Simulation summary

[HSE06+D3] trigonal EuB2O3F2 [P321]: average volume per atom = 10 Å³ per atom